Computed values

- ZrWGe4 (space group P6_422, no. 181): r²SCAN shear modulus 103 GPa, Young's modulus 252 GPa
- Ba2ZnO3 (space group Imm2, no. 44), interstitial O (O(i)): r²SCAN volume that one added O atom takes up 2.0 Å³, change of the cell's net moment with one O atom added 2 μB
- Ba2AgO3 (space group Cmcm): r²SCAN formation energy -2.05 eV/atom
- Mn3N (space group Cmmm, no. 65): r²SCAN volume 12.2 Å³/atom